According to LDA, monoclinic Ni$_{2}$InF$_{8}$ (C2/m) (same cell size and shape as Pd$_{2}$InF$_{8}$) has a magnetic moment of 0.3 μB per atom.